[r2SCAN] Ta2V3Cr (R-3m): resistivity times mean free path along worst axis = 22.0 ×10⁻¹⁶ Ω m²
[r2SCAN] trigonal Ti₁₀BBi₆ (P3̄1m): resistivity times mean free path along worst axis = 38.7 ×10⁻¹⁶ Ω m², spin polarisation of current = -22 %
[r2SCAN] MgNiRh2B (P4/mmm): resistivity times mean free path along worst axis = 17.8 ×10⁻¹⁶ Ω m², spin polarisation of current = -32 %
[r2SCAN] tetragonal HfNbMnFe (P4mm): resistivity times mean free path along worst axis = 31.4 ×10⁻¹⁶ Ω m²
[r2SCAN] orthorhombic ScZrRh (Cmcm): resistivity times mean free path along worst axis = 32.6 ×10⁻¹⁶ Ω m²
[r2SCAN] tetragonal Y₂Ni₂Pt₅Cu (P4/mbm): resistivity times mean free path along worst axis = 22.8 ×10⁻¹⁶ Ω m², spin polarisation of current = -5 %
[r2SCAN] monoclinic Y₆As₂P₃S (C2/m): resistivity times mean free path along worst axis = 45.3 ×10⁻¹⁶ Ω m²
[r2SCAN] tetragonal NbAu₈ (I4/mmm): resistivity times mean free path along worst axis = 15.9 ×10⁻¹⁶ Ω m²
[r2SCAN] tetragonal Ti₄CrBi₂ (I4/mcm): resistivity times mean free path along worst axis = 115 ×10⁻¹⁶ Ω m², spin polarisation of current = 5 %
[r2SCAN] tetragonal ZrCuGa₅ (P4/mmm): resistivity times mean free path along worst axis = 13.7 ×10⁻¹⁶ Ω m²
[r2SCAN] tetragonal La₄NS₃ (I4/mmm): resistivity times mean free path along worst axis = 19.2 ×10⁻¹⁶ Ω m²
[r2SCAN] orthorhombic Zr₃NbIn₂ (Cmmm): resistivity times mean free path along worst axis = 40.8 ×10⁻¹⁶ Ω m²
[r2SCAN] tetragonal Hf₂NbAl (P4/mmm): resistivity times mean free path along worst axis = 18.5 ×10⁻¹⁶ Ω m²
[r2SCAN] Ca2Pt4Zn3Ga (P-4m2): resistivity times mean free path along worst axis = 23.8 ×10⁻¹⁶ Ω m²
[r2SCAN] tetragonal Sc₄Ni₃Ru (P4/mmm): resistivity times mean free path along worst axis = 11.8 ×10⁻¹⁶ Ω m²
[r2SCAN] orthorhombic MnAu₄ (Immm): resistivity times mean free path along worst axis = 12.9 ×10⁻¹⁶ Ω m², spin polarisation of current = 48 %